DFT results

Nb2Cu3Ni [#194] | vdW-DF2 | density of states N(E) averaged over approximately EF ± 0.4 eV: 1.006 states/eV per atom
CaMo2O5 [#59] | DFT (r2SCAN) | density of states N(E) averaged over approximately EF ± 0.4 eV: 0.407 states/eV per atom
CoZr4N5 [#87], ferromagnetic (001) sheets with alternating magnetization | hybrid DFT (HSE06) | density of states N(E) averaged over approximately EF ± 0.4 eV: 0.178 states/eV per atom | largest atomic spin magnetic moment: 2.150 Bohr magnetons
ZrFeOs2B2 [#65], collinear up-up-down state | hybrid DFT (HSE06) | density of states N(E) averaged over approximately EF ± 0.4 eV: 0.302 states/eV per atom | spin polarization near the Fermi level: 1.38 % | largest atomic spin magnetic moment: 2.369 Bohr magnetons
Mn3CoFe6Ni6 [#107], uniaxial strain ε = +3% along [001] | hybrid DFT (HSE06) | density of states N(E) averaged over approximately EF ± 0.4 eV: 0.281 states/eV per atom | spin polarization near the Fermi level: -35.29 % | largest atomic spin magnetic moment: 3.806 Bohr magnetons
Ni4B3 [#62], under 6 GPa pressure | SCAN | density of states N(E) averaged over approximately EF ± 0.4 eV: 0.320 states/eV per atom
InAgS [#166] | DFT (r2SCAN) (remark: doubtful: the average over energy may be far from the value at the Fermi level itself, and can even change the other way) | density of states N(E) averaged over approximately EF ± 0.4 eV: 0.156 states/eV per atom
Mg2CaBN3 [#194] | DFT (PBEsol) | density of states N(E) averaged over approximately EF ± 0.4 eV: 0.209 states/eV per atom | GH: 26.94 GPa | Young's modulus (Voigt–Reuss–Hill average): 73.17 GPa | C11: 115.0 GPa | C12: 83.00 GPa | C13: 36.86 GPa
Ni5In2 [#66], (001) biaxial strain, ε = -1.5% | DFT (r2SCAN) | density of states N(E) averaged over approximately EF ± 0.4 eV: 0.894 states/eV per atom | energy relative to the unstrained structure: 4.625 meV/atom | average in-plane normal stress (+ tensile, − compressive): -3.890 GPa
manganese aluminum [#123], 120° spin-spiral state | hybrid DFT (HSE06) | density of states N(E) averaged over approximately EF ± 0.4 eV: 0.436 states/eV per atom | largest atomic spin magnetic moment: 3.453 Bohr magnetons; vs observed: MnAl (τ, P4/mmm): ordered moment 1.94 μB (for Mn)
RuIrNi3Al5 [#2], P-1 ordered phase, 33% dissimilar pairs | BEEF-vdW | density of states N(E) averaged over approximately EF ± 0.4 eV: 0.536 states/eV per atom
PtZr3Se6Te2 [#156], under 4.5 GPa pressure | vdW-DF-cx | density of states N(E) averaged over approximately EF ± 0.4 eV: 0.283 states/eV per atom
ZnPtAg3 [#8] | DFT (r2SCAN) | density of states N(E) averaged over approximately EF ± 0.4 eV: 0.297 states/eV per atom
V5S4Se6 [P3m1] | MS0 | density of states N(E) averaged over approximately EF ± 0.4 eV: 0.605 states/eV per atom
ReWCr10 [#2], (001) biaxial strain, ε = +1% | HSEsol | density of states N(E) averaged over approximately EF ± 0.4 eV: 0.492 states/eV per atom | energy relative to the unstrained structure: 4.377 meV/atom | average in-plane normal stress (+ tensile, − compressive): 5.783 GPa
Fe3Si4 [#12], ferromagnetic (010) sheets with alternating magnetization | DFT (LDA) | density of states N(E) averaged over approximately EF ± 0.4 eV: 0.927 states/eV per atom | largest atomic spin magnetic moment: 1.030 Bohr magnetons